When the ligand transfer F* + BCl3 → Cl* + BFCl2, which hands Cl to a top Sn atom (originally bonded to 5 O and 1 F) on fluorinated rutile SnO2(110), with 9.3 F per nm² (1.29 nm² cell) is calculated with r2SCAN+rVV10 (remark: sensitive to the slab's thickness), the zero-point vibrational energy correction to the adsorption energy before reaction is 0.02 eV and the ZPE correction to the reaction energy (separated reactants → separated products) is 0.02 eV.

We ran r2SCAN+rVV10 on the reaction GeCl2(g) → GeCl2* (addition to dangling bonds; the Ge atom bridges the two sites) at two neighbouring rebonded atoms at a step's foot (bare Si and bare Si) on Si(001)-(2×1) with SB steps having rebonded edges and H passivation away from the reaction site (surface supercell of 4.73 nm²) (remark: one of the step's bonds has already formed) and found that its ΔE_ZPE of adsorption, prior to reaction is 0.04 eV.

When the reaction O-H* + ZrCl4 → O-ZrCl3* + HCl (first ligand exchange) on α-cristobalite SiO2(101) with 4.9 single Si-OH groups per nm² (surface supercell of 1.63 nm²) is calculated with r2SCAN+rVV10, the ΔE_ZPE of adsorption, prior to reaction is 0.04 eV and the ZPE correction to the reaction energy, separated reactants → separated products is -0.11 eV.

We ran r2SCAN+rVV10 on the reaction Hf(NMe2)4 → Hf(NMe2)3* + NMe2* (dissociative adsorption) on pristine TiN(100) surface (surface supercell of 1.16 nm²) (remark: its electronic state is in doubt) and found that its ΔE_ZPE of adsorption, prior to reaction is -0.01 eV and its ZPE(product) − ZPE(separated reactants) is -0.01 eV.

We ran r2SCAN+rVV10 on the reaction MoF6 → MoF5* + F* (dissociative adsorption) on clean (0001) surface of the α polymorph of Al2O3 (surface supercell of 1.37 nm²) (remark: the path was followed in a higher electronic state; the surface has already gained unpaired spins) and found that its ΔE_ZPE of adsorption, prior to reaction is 0.00 eV.

We ran r2SCAN+rVV10 on the etch step HCl(g) → Cl (on 1 Hf) + H (on 1 O) (HCl splitting its H-Cl bond, starting over Hf and O) on clean amorphous HfO2 surface (cell area 1.19 nm²) (remark: one patch of a glass that a learned potential made) and found that its zero-point vibrational energy correction to the adsorption energy before reaction is 0.04 eV and its ZPVE correction to ΔE_rxn (product relative to separated reactants) is 0.14 eV.

We ran r2SCAN+rVV10 on the reaction SiH3Cl(g) → SiH3* + Cl* (dissociative adsorption; SiH3 goes to the C atom and Cl to the Si atom) at an atom of a step's edge and a top atom bonded to it (bare Si and bare C) on 4H-SiC(000-1) with single-bilayer steps and hydrogen passivation everywhere but the reaction site (surface supercell of 2.62 nm²) and found that its ΔE_ZPE of adsorption, prior to reaction is 0.02 eV and its ZPE(product) − ZPE(separated reactants) is 0.07 eV.

When the etch step (*Ge)SiH2F + H(g) → *Ge• + SiH3F(g) (H• breaking the last Si-Ge back bond, from the Si side) on Ge(111) with a monolayer of H (one on each outermost Ge atom) (in-plane cell area of 1.25 nm²) is calculated with r2SCAN+rVV10, the ΔZPE_ads (before reaction) is 0.02 eV and the ZPE correction to the reaction energy (separated reactants → separated products) is 0.19 eV.

We ran r2SCAN+rVV10 on the reaction N-SiH2(NEt2)* + NH2 → N-SiH(NEt2)* + NH3 (hydrogen abstraction by a radical; following N-H* + SiH2(NEt2)2 → N-SiH2(NEt2)* + HNEt2; the grafted Si is bonded to one NH of the surface) on β-Si3N4(0001) with 6.0 NH2 and 6.0 NH per nm² (1.50 nm² cell) (remark: no other adsorption site was searched) and found that its ΔE_ZPE for reactant adsorption before reaction is 0.04 eV.